Calculations on the recoil ejection of N from the surface of initially bare Cu(110), then modified (added N: 11.2 per nm²) (kick along the outward normal to the N atom, which has 4 N-Cu bonds to the surface and is outermost, 0.72 nm² cell at 0 K, one trajectory after a recoil of 6.331 eV) with r2SCAN molecular dynamics yield a normal translational energy E_n of N at time 82.36 fs of 0.55 eV.